DFT results

the gas-phase reaction W(OH)6 → W(OH)5 + OH by a collision-limit estimate on r2SCAN-D4//PBE0-D3(BJ) (remark: not checked against measurements) => log10 of an upper bound on the high-pressure rate constant in s⁻¹ at 200 °C -19.0, log10 of an upper bound on the high-pressure rate constant in s⁻¹ at 300 °C -12.4, log10 of an upper bound on the high-pressure rate constant in s⁻¹ at 400 °C -7.9
monoclinic HfO<sub>2</sub>, space group P21/c, doped with lanthanum (6.25% of cation sites) and containing 1.56% compensating oxygen vacancies, epitaxially strained to the (001) plane of the polar phase at +1% biaxial strain, in its own lowest-energy orientation, single Hf<sub>30</sub>La<sub>2</sub>O<sub>63</sub> SQS by r2SCAN+rVV10 => ECN of La 6.1, mean bond distance of La to its bonded neighbours 2.366 angstrom, ECN of Hf 6.6, mean bond distance of Hf to its bonded neighbours 2.134 angstrom, ECN of O 3.4, mean bond distance of O to its bonded neighbours 2.140 angstrom
Ru(0001) with adsorbed CHCHC(CC)CHCHCC by optB88-vdW//rev-vdW-DF2 (remark: the same calculation in rev-vdW-DF2 missed its lab check) => formation energy (reference species: CH<sub>4</sub>(g), H<sub>2</sub>(g)) 9.94 eV
unsupported w-AlN(10-10) film (P6_3mc, 2 cation layers), no adsorbates by r2SCAN+rVV10 (remark: not checked against measurements; it may have no barrier to the lower form; only metastable) => separation of cation layers 1 and 2 (layer 1 outermost, mean of the two faces) 2.538 angstrom
diamond-cubic Ge (space group Fd-3m), Si on Ge's site next to interstitial O, at the measured lattice, charge 0, atom: Si with 1 O at 1.61 Å and 3 Ge at 2.37 to 2.39 Å, part of the defect by r2SCAN => Si Bader charge q (ground state) 1.26 e
decomposition of the SiO adsorbate to O and Si adatoms on aluminum-terminated theta-CuAl<sub>2</sub>(001) by harmonic transition-state theory on optB88-vdW//rev-vdW-DF2 (remark: the same calculation in rev-vdW-DF2 missed its lab check on barriers) => log10 of the rate constant of the forward reaction in s⁻¹ at 200 °C 7.9, log10 of the rate constant of the forward reaction in s⁻¹ at 300 °C 8.8, log10 of the rate constant of the forward reaction in s⁻¹ at 400 °C 9.4, log10 of the reverse reaction rate per site in s⁻¹ at unit coverages and 300 °C -2.1, log10 of the reactive uptake coefficient per gas-surface collision at T = 300 °C 0.0
SiO<sub>2</sub> on Si<sub>0.75</sub>Ge<sub>0.25</sub>(001) biaxially strained to the Si lattice constant, O atom (bonded to 2 Si at 1.65 to 1.66 Å with an angle of 148°; 3.7 Å from the defect's centre; 0.2 Å into the Si0.75Ge0.25 from the interface) at interstitial H (charge -1; 3.4 Å into the Si0.75Ge0.25 from the interface) in a stack by r2SCAN ΔSCF on HSE06 geometries (remark: atoms' shifts narrowly missed their lab check; one small model of the interface; the alloy is an ordered stand-in) => change in the same atom's O 1s binding energy on introducing the defect -0.34 eV
amorphous ternary oxide containing indium and zinc in a mole ratio of 5 to 1, O atom (bonded to 2 In and 2 Zn at 2.00 to 2.17 Å), defect-free, melt-quenched sample 2 by HSE06 on r2SCAN geometries (remark: such values missed their lab check; a learned potential made the glass) => ¹⁷O C_Q -2.04 MHz
free-standing (010) slab of antipolar orthorhombic (Pbca) HfO<sub>2</sub> with 6 cation layers, pristine surface, indexed using lattice parameters 10.0, 5.2 and 5.0 Å by r2SCAN+rVV10 (remark: not checked against measurements) => diagonal component of the surface stress tensor along the 5.04 Å cell edge (tension positive) -2.30 N/m, surface stress ⊥ 5.04 Å cell edge (+ tensile, − compressive) -4.56 N/m, magnitude of the surface shear stress along the 5.04 Å cell edge 0.00 N/m
gaseous Si(NSi2H6)(OMe)3, NSi2H6: disilylamido by PBE0-D3(BJ) => central-atom-to-ligand Si-N distance 1.712 angstrom, shortest Si-O bond in the coordination sphere of the central atom 1.620 angstrom, r<sub>max</sub>(Si–O), central atom to ligand 1.633 angstrom, IAO atomic charge at the Si center 1.75 e, net atomic charge of the central silicon atom by Bader partitioning 3.25 e
gaseous InCl2(OPh), name: dichloro(phenoxo)indium by ωB97M-V//ωB97X-D3(BJ) => In 5s component of the MO hosting the attached electron after geometry relaxation of the anion 39 %, Cl 3p component of the MO hosting the attached electron after geometry relaxation of the anion 21 %, In 5p component of the MO hosting the attached electron after geometry relaxation of the anion 20 %, O 2p component of the MO hosting the attached electron after geometry relaxation of the anion 8 %, proportion of the added electron's orbital lying outside the occupied shells of the free atoms at the optimized anion geometry 6 %, r<sub>rms</sub> of the extra electron's orbital in the relaxed anion 2.2 angstrom
bare Mo(110), MoO2Cl2 adsorbed on a full inhibitor layer of CF3COOH (bound by CF3COOH → C2OF3* + O* + ½ H2; 3.9 per nm²), less one molecule per cell,, 1.54 nm² cell by rev-vdW-DF2//r2SCAN+rVV10 (remark: not checked against measurements) => molecular ΔE<sub>ads</sub> (negative for binding) -1.87 eV
neutral Br atom interacting with a neutral Rb atom in vacuum, lowest of the calculated electronic states by scalar-relativistic r2SCAN => ε<sub>HOMO</sub>(R = 1.3 Å) -2.88 eV, ε<sub>HOMO</sub>(R = 1.4 Å) -2.83 eV, ε<sub>HOMO</sub>(R = 1.5 Å) -2.88 eV, ε<sub>HOMO</sub>(R = 1.6 Å) -2.67 eV, ε<sub>HOMO</sub>(R = 1.8 Å) -3.02 eV, ε<sub>HOMO</sub>(R = 2 Å) -3.96 eV
adsorbed SiHCl<sub>3</sub> on hydroxylated anatase-TiO<sub>2</sub>(001), 4.7 terminal OH/nm², molecular adsorption, coverage 0.78 nm⁻² by r2SCAN+rVV10 (remark: distant slab atoms move, so it may depend on the cell's size; the real surface's reconstruction is left out) => shortest Cl-Ti bond length between adsorbate and surface 2.51 angstrom, shortest Si-O bond length between adsorbate and surface 1.65 angstrom, shortest O-H···Cl hydrogen bond length, from surface H to acceptor Cl 2.42 angstrom, largest change in Si–Cl bond distance upon adsorption 0.265 angstrom, largest change in Si–H bond distance upon adsorption -0.005 angstrom
methylated amorphous SiO<sub>2</sub> with 2.8 Si-CH<sub>3</sub>/nm² and 1.4 OH/nm² (model of SiOCH), reaction O-H* + Si2H6 → O-SiH2(SiH3)* + H2, at a gas pressure of 10 Pa, in a 1.45 nm² simulation cell by transition-state theory on rev-vdW-DF2//r2SCAN+rVV10 (remark: this method missed its lab check on sticking probabilities; one patch of a glass that a learned potential made; the slab may have a lower form) => log10 of the net rate per site in s⁻¹ at 150 °C, ignoring competing reactions -13.3, log10 of the net rate per site in s⁻¹ at 250 °C, ignoring competing reactions -10.7, log10 of the net rate per site in s⁻¹ at 350 °C, ignoring competing reactions -8.9, log10 of the net rate per site in s⁻¹ at 450 °C, ignoring competing reactions -7.6
aqueous [Si(C6H4O2)3]²⁻, octahedral, singlet, ligand bound by 6 phenolic O; ligand, in any protonation state: catecholate by B3LYP-D4/C-PCM with no outer waters => E<sub>ZPE</sub> 696.4 kJ mol⁻¹, coordination number of Si 6
Ni2Si (space group Pnma), Si vacancy by RPBE (remark: the same calculation in r2SCAN missed its lab check on diffusion in compounds) => effective defect formation energy in the stoichiometric compound at 300 °C 0.85 eV
Mg substituting for Al at the Σ5 (310)[001] symmetric tilt grain boundary in CsCl-type RuAl, substituting for Al 3.2 Å from the boundary plane, one solute atom per 0.84 nm² by r2SCAN (remark: not checked against measurements) => E<sub>seg</sub> vs. substitutional solute in bulk RuAl (E<sub>seg</sub> < 0: segregation favored) -0.25 eV
amorphous Al<sub>2</sub>O<sub>3</sub> with 7.2 OH/nm², reaction O-H* + MoCl5 → O-MoCl4* + HCl at a full inhibitor layer of butyl(dimethylamino)dimethylsilane (bound by SiMe2(nBu)(NMe2) + H* → SiC6H15* + C2H7N; 2.7 per nm²), at a gas pressure of 10 Pa, in a 1.11 nm² simulation cell by transition-state theory on r2SCAN+rVV10 (remark: not checked against measurements; a higher saddle may lie on the way; from a constrained structure, not a true saddle; one patch of a glass that a learned potential made; the slab has a lower form; with estimated vibrations) => log₁₀ of the Arrhenius prefactor for the surface reaction starting from the adsorbed state, in s⁻¹, at 400 °C 10.3, log10 of the rate constant from the adsorbed state in s⁻¹ at 400 °C -12.1
the gas-phase dissociation Se(NH2)(NEtMe) → Se(NEtMe) + NH2 by ωB97M-V//ωB97X-D3(BJ) (remark: not checked against measurements) => bond dissociation energy D_0 2.21 eV
otherwise H-covered 4H-SiC(11-20), reaction Al(CH3)3(g) → Al(CH3)2* + CH3* (dissociative adsorption; Al(CH3)2 goes to the C atom and CH3 to the Si atom) at two bonded surface atoms (bare Si and bare C), 1.07 nm² cell by RPBE//r2SCAN+rVV10 (remark: not checked against measurements) => reactant adsorption energy (negative if bound) 0.15 eV, E<sub>rxn</sub> (product vs. separated reactants) -1.84 eV
gas-phase dissociative ionization e⁻ + AlMe(O2CH) → Al(O2CH)⁺ + CH3 + 2 e⁻ by r2SCAN-D4//ωB97X-D3(BJ) (remark: not checked against measurements) => 0 K thermochemical threshold energy 10.04 eV
hydroxylated m-ZrO<sub>2</sub>(-111), bridging OH coverage 4.5 nm⁻², H2O adsorbed on a full inhibitor layer of aniline (bound by aniline + OH* → C6H6N* + H2O; 2.3 per nm²), surface cell area 1.33 nm² by rev-vdW-DF2//r2SCAN+rVV10 (remark: r2SCAN+rVV10 missed its lab check on layers' densities and losses) => molecular ΔE<sub>ads</sub> (negative for binding) -0.83 eV
cleavage of free InCl<sub>2</sub>(NH<sub>3</sub>)⁺ into InCl(NH<sub>3</sub>) and Cl with the charge retained on the Cl fragment by ωB97M-V//ωB97X-D3(BJ) (remark: not checked against measurements) => ΔE<sub>diss</sub>(0 K) 8.35 eV
Sc-doped polar orthorhombic Hf<sub>0.5</sub>Zr<sub>0.5</sub>O<sub>2</sub> (Pca2₁) with Sc on 6.25% of cation sites and charge-compensating vacancies on 1.56% of O sites, epitaxially strained to the (111) plane of the polar phase at -1% biaxial strain, in its own lowest-energy orientation, single Hf<sub>15</sub>Zr<sub>15</sub>Sc<sub>2</sub>O<sub>63</sub> SQS by HSE06 on r2SCAN+rVV10 geometries (remark: not checked against measurements) => relative energy (polar Pca2_1 film = 0) -0.7 meV per formula unit
Zr4Al3 (space group P6/mmm) by TASK (remark: not checked against measurements) => G/A (ballistic) across (0001) 0.476 ×10¹⁵ S/m², G/A (ballistic) across (10-10) 0.316 ×10¹⁵ S/m², G/A (ballistic) across (11-20) 0.313 ×10¹⁵ S/m², G/A (ballistic) across (10-11) 0.458 ×10¹⁵ S/m², direction-averaged specific Sharvin conductance 0.415 ×10¹⁵ S/m²
reaction Si2H6* → 2 SiH3* on Si-terminated C54-TiSi2(111) precovered with 8.8 Si per nm², supercell area of 1.36 nm² by r2SCAN+rVV10//rev-vdW-DF2 (remark: not checked against measurements) => energy of reaction with all species adsorbed separately -1.05 eV
rutile TiO2, (001) film strained 25% of the way to the lattice of MoO2, space group I212121 by r2SCAN+rVV10 (remark: not checked against measurements; its symmetry isn't settled) => average Ti–ligand bond length 1.958 angstrom, shortest Ti bond length 1.895 angstrom, ECoN(Ti) 5.8, Δr<sub>max</sub>(Ti) from the ideal site 0.09 angstrom, Δr<sub>max</sub>(O) from the ideal site 0.00 angstrom
amorphous SiC:H dielectric whose H atomic fraction is 42% (represented by Si<sub>40</sub>C<sub>44</sub>H<sub>60</sub>), reaction Si-CH3 + HF → Si-F + CH4 of one molecule with one Si-CH3 bond, at one 1.88 Å bond picked for a low transition state, with the attacked Si bonded to 2 C and 2 Si, and the leaving C to 3 H and 1 Si at angles of 108°, 109° and 114° to the bond by r2SCAN on r2SCAN+rVV10 geometries (remark: barely checked against measurements; the glass is a bond-switching model; probably about 0.2 eV too low, to judge by coupled cluster on molecules) => ΔE‡ (relative to the separated gas molecule and glass) 1.34 eV, ΔE‡ relative to the molecule's lowest minimum beside the bond 1.43 eV
an isolated pair of neutral Na and Al atoms, lowest electronic state found, classical scattering by the repulsive part of the potential, Al striking Na at rest, by laboratory energy by scalar-relativistic r2SCAN (remark: not checked against measurements) => S<sub>n</sub> at 217 eV 250 eV Å², S<sub>n</sub> at 652 eV 424 eV Å², S<sub>n</sub> at 2174 eV 571 eV Å², S<sub>n</sub> at 6521 eV 682 eV Å²
the reaction PH* → H* + P* on Si-terminated Mo3Si(110) by RPBE//rev-vdW-DF2 => E<sub>a</sub> from the adsorbed reactant 0.21 eV
hydroxylated wurtzite ZnO(0001), with 5.6 bridging OH per nm², reaction O-H* + Sn(NMe2)4 → O-Sn(NMe2)3* + HNMe2 (first ligand exchange), 1.08 nm² cell by transition-state theory on HSE06-D3(BJ)//r2SCAN+rVV10 (remark: r2SCAN+rVV10 missed its lab check on barriers; the polar slab has an unscreened field; the products lie above the transition state) => log k (base 10, s⁻¹) referenced to the adsorbed state, T = 100 °C 10.8, log k (base 10, s⁻¹) referenced to the adsorbed state, T = 200 °C 11.3, log k (base 10, s⁻¹) referenced to the adsorbed state, T = 300 °C 11.6, log k (base 10, s⁻¹) referenced to the adsorbed state, T = 400 °C 11.8